Calculated properties

At the PBEsol on r2SCAN+rVV10 geometries level, an isolated slab with 8 metal-atom layers built from bulk ferroelectric Pca21 HfO2 in the (110) orientation (c as polar axis, peroxo groups on both surfaces from 3 additional O per 36 Å² on each) (remark: not checked against measurements) shows a γ_surf (mean of both faces, relative to the crystal and free O2 at 0 K) of 2.1 J/m2, a formation energy relative to monoclinic P21/c bulk and gas-phase O2 at 0 K of 661.3 meV per cation, a ΔE_bulk of the parent phase relative to the m-phase (P21/c) of 60.0 meV per cation, a surface peroxide formation energy E_f per extra O atom (bare slab reference, O2 reservoir, negative if favorable) of 0.326 eV and an abs(E_vac(top face) − E_vac(bottom face)) of 0.40 eV.
According to one-shot HSE06 on r2SCAN+rVV10 orbitals and geometries, a free-standing (-111) film of 8 cation layers cut from monoclinic (P21/c) ZrO2 (in-plane lattice relaxed, with areas as cut, bare) (remark: not checked against measurements) has a γ_surf (mean of both faces) of 1.0 J/m2 and a ΔE vs. bulk monoclinic (P21/c) of 176.8 meV per cation.
According to LDA on r2SCAN+rVV10 geometries, a substrate-free Hf0.5Zr0.5O2 film 5 cation layers thick, cut parallel to the (-111) plane of the monoclinic P21/c crystal (alternating Hf and Zr planes, 1 O per surface per 44 Å² cell replaced by 2 Cl each) (remark: not checked against measurements) has a γ_surf (mean of both faces, relative to the crystal and free HCl and H2O at 0 K) of 0.5 J/m2, an E_form referenced to monoclinic P21/c bulk and free molecular HCl and H2O at 0 K of 140.9 meV per cation, a ΔE per O → 2 Cl exchange vs. the bare slab (HCl in, H2O out, negative if favorable) of -2.273 eV and an abs(E_vac(top face) − E_vac(bottom face)) of 0.03 eV.